clean AlN(10-10) surface, surface Al atom (bonded to 3 N, and to C of the adsorbate; 0.2 Å above the adsorbate-free surface's top heavy atom) beside reacted GaEt3 (split into C4H10Ga (on Al and N) and C2H5 (on Al)), adsorbed at a surface density of 1.08 × 10¹⁴ per cm² by HSE06 ΔSCF on r2SCAN+rVV10 geometries (remark: its lab check passed, but had no case like this; its calibration, in a metal, may not carry over; other products may be lower) -> core-level Al 2p3/2 binding energy (from the vacuum level of the adsorbate-free surface, calibrated to one measured line) 76.78 eV
amorphous Al2O3 with a surface fluorine density of 7.2 nm⁻², surface Al atom (bonded to F and 3 O; 1.5 Å below the adsorbate-free surface's top heavy atom) beside reacted SiHCl3 (split into Cl2HSi (on O) and Cl (on Al)), adsorbed at a surface density of 0.90 × 10¹⁴ per cm² by PBEsol ΔSCF on r2SCAN+rVV10 geometries (remark: its lab check passed, but had no case like this; one small patch, and a learned potential made the glass; the surface is metastable, as it has a lower form; its calibration, in a metal, may not carry over; other products may be lower) -> core-level Al 2p3/2 binding energy (from the vacuum level of the adsorbate-free surface, calibrated to one measured line) 80.77 eV
clean Al(111) surface, surface Al atom (bonded to 9 Al, and to Ni of the adsorbate; 0.1 Å above the adsorbate-free surface's top heavy atom; one of 3 alike) beside the adsorbed product of the step Ni(CO)4 → Ni(CO)3* + CO*, adsorbed at a surface density of 0.91 × 10¹⁴ per cm² by r2SCAN ΔSCF on r2SCAN+rVV10 geometries (remark: its lab check passed, but had no case like this; the product may have lower forms) -> core-level Al 2p3/2 binding energy (from the Fermi level, calibrated to one measured line) 72.81 eV, core-level Al 2p3/2 binding-energy shift (relative to the substrate's own line) 0.16 eV, initial-state part of the Al 2p3/2 shift (relative to the substrate's own line) 0.19 eV, final-state (screening) part of the Al 2p3/2 shift (relative to the substrate's own line) -0.03 eV